Simulation summary

When Ni5Pd3Ag2 (C2) is calculated with r2SCAN, the mass density is 10.24 g/cm3, the avg. NN distance rNN is 2.600 angstrom, the lattice parameter a is 4.564 angstrom, the cell parameter along the b axis is 13.56 angstrom, the unit cell dimension c is 4.562 angstrom and the angle between the a and c axes of the conventional cell is 107.8 degrees.
We ran r2SCAN on Fr2AgCl5 (P4/mmm) (remark: without LO-TO splitting) and found that its ω_max(Γ) is 280 cm-1.